Computed values

Q: What does r2SCAN meta-GGA give for ScCo$_{4}$Ga$_{3}$ (P4/mmm, No. 123)?
A: The number of 3d electrons per scandium atom in filled states is 2.0, the centroid of the occupied Sc 3d PDOS (E$_{F}$ = 0) is -2.31 eV, the number of 3d electrons per cobalt atom in filled states is 8.0, the centroid of the occupied Co 3d PDOS (E$_{F}$ = 0) is -1.74 eV, the number of 4s electrons per gallium atom in filled states is 1.1 and the centroid of the occupied Ga 4s PDOS (E$_{F}$ = 0) is -7.36 eV.

Task: estimate the r2SCAN meta-GGA result for CaIr2O6 (P-31m).
Answer: number of 5d electrons per iridium atom in filled states 6.4, mean energy of the filled iridium 5d states measured from the valence band edge -4.19 eV, number of 2p electrons per oxygen atom in filled states 4.9 and mean energy of the filled oxygen 2p states measured from the valence band edge -4.11 eV